DFT results

monoclinic HfO2 (space group P21/c), C on O's site, on the O site with 3 Hf neighbours at a mean 2.08 Å, net spin 0 μB at charge +6 and 1 μB at charge +5 by DD-r²SCAN (remark: it has rearranged away from the named sites; one charge is never the lowest (negative U); an unsure charge correction; other motions may carry the capture; such barriers missed their lab check, and real ones can be far lower) → ΔE_b for e⁻ capture (Marcus), initial charge state +6 0.27 eV
diamond cubic Si (space group Fd-3m), interstitial Ca, net spin 1 μB at charge +1 and 2 μB at charge 0 by DD-r²SCAN (remark: the spin is unsure; depends on the cell's size; such barriers missed their lab check, and real ones can be far lower) → ΔE_b for e⁻ capture (Marcus), initial charge state +1 0.06 eV
4H-SiC (space group P63mc), vacancy of C, on the quasi-cubic site of C, net spin 0 μB at charge +2 and 1 μB at charge +1 by DD-r²SCAN (remark: the carrier changes its orbital on the way; such barriers missed their lab check, and real ones can be far lower) → ΔE_b for e⁻ capture (Marcus), initial charge state +2 0.56 eV, E_b,p (classical, CC diagram, q = +1 before capture) 0.55 eV, hole capture barrier from Marcus theory (initial charge state +1) 0.57 eV